Computed values

When an unsupported (001) nanosheet comprising 6 cationic layers of orthorhombic Pca21-ZrO2 (polar direction [001], NH3 taken up on top and bottom (2 each per 27 Å² cell), faces identified by the polarization of the freshly cut slab) is calculated with HSE06 on r2SCAN+rVV10 geometries (remark: not checked against measurements; the film left that phase as it relaxed, and what it became depends on the search; sensitive to the arrangement of H), the vacuum level (VL) offset of the +P face with respect to the −P face is 0.00 eV.

When an unsupported (001) nanosheet comprising 8 cationic layers of orthorhombic Pca21-Hf0.5Zr0.5O2 (P along c, Hf and Zr ordered on alternate planes, 1×2 in-plane supercell, transfer of 1 O²⁻ per 53 Å² from the negative side to the positive side) is calculated with LDA on r2SCAN+rVV10 geometries (remark: not checked against measurements), the vacuum level (VL) offset of the +P face with respect to the −P face is -0.48 eV.